DFT results

Q: What does HSE give for Rb₂K₃NaF₆ (space group C2, No. 5) (remark: doubtful: the cell and its end members may not have kept one structure)?
A: The energy of mixing from RbNa2F3 and RbK2F3 in the Immm structure is 13.82 meV/atom.